Calculated properties

HSE06 run on AgZn2GaSe4 in Fmm2 finished: electron effective mass = 0.12 m0
rev-vdW-DF2 run on Al2Si2TeSe in P2/m (remark: doubtful) finished: electron effective mass = 0.40 m0
LDA run on Rb2In2As2O in C2/m finished: electron effective mass = 0.12 m0
rVV10 run on La2PbI2 in P-3m1, nanosheet, 3L (remark: doubtful: the gap is so narrow that the bands may be inverted) finished: electron effective mass = 0.23 m0
rVV10 run on ZrP2O6F2 in P-3m1 (remark: doubtful) finished: electron effective mass = 1.08 m0
optB88-vdW run on MgCd3Ti4N8 in P1 finished: electron effective mass = 1.46 m0
MS0 run on Sc2Ag2Cr3WO16 in P-4m2 finished: electron effective mass = 1.67 m0
r²SCAN run on CdZn2STe2 in I-4m2 finished: electron effective mass = 0.12 m0
r²SCAN run on half-Heusler TaCoSn in F-43m finished: electron effective mass = 1.21 m0
r2SCAN+rVV10 run on SnGeSe2 in P21/c, nanosheet, number of layers: 1 finished: electron effective mass = 0.24 m0
r²SCAN run on Sc4P2SbAsO16 in Immm finished: electron effective mass = 0.42 m0
PBEsol run on HfZr2TiS4O4 in C2 (remark: doubtful) finished: electron effective mass = 0.54 m0